orthorhombic Al2Ca2BaGe2 in Immm, no. 71 by r²SCAN -> average Bader charge of Ba 1.11 e, average Bader charge of Ca 1.38 e, average Bader charge of Al 0.35 e, average Bader charge of Ge -2.29 e
orthorhombic bismuth orthoborate in Pna21, no. 33 by r2SCAN shifted to the HSE06 gap -> long-wavelength limit of the optical refractive index n∞ 2.08, high-frequency dielectric constant 4.34, refractive index n (λ = 589 nm) 2.14, long-wavelength birefringence 0.076, birefringence at 589 nm 0.090, Vd 26
monoclinic Pt2La3Si4 in C2/m, no. 12 by r²SCAN -> lightness (L*) 70, a* (CIELAB colour) 3, CIELAB b* -2, colour coordinate C* (CIELAB) 3
rhombohedral PuSc6O12 in R-3, no. 148 by r²SCAN -> effective density of states in the valence band at room temperature 7.5e+20 cm⁻³, splitting between the top valence band and the next same-spin band 0.66 eV, absolute energy difference between the majority- and minority-spin VBMs 0.97 eV
MgMnCu4 in F-43m by r²SCAN -> bulk modulus B 115 GPa
monoclinic C3H4BrCdN3S in P21/c, no. 14 by r2SCAN+rVV10 -> energy separation between the two highest valence bands 0.00 eV
Sc2Te3 in C2/c by r2SCAN+rVV10 -> shear elastic modulus 30.0 GPa, modulus of elasticity 73.4 GPa, Poisson ratio 0.22, D_calc 5.28 g/cm^3, modulus of hydrostatic compression 43.9 GPa, universal anisotropy index A^U 0.39; vs observed: Sc2Te3 (hexagonal): density 5.29 g/cm³ (298 K)
YIn2AlSe6 in C2/c by r2SCAN+rVV10 shifted to the HSE06 gap -> refractive index at 17° from [001] at a wavelength of 589 nm 2.73, n (λ = 589 nm, E at 38° to a) 2.86, RI at 589 nm (along b) 2.88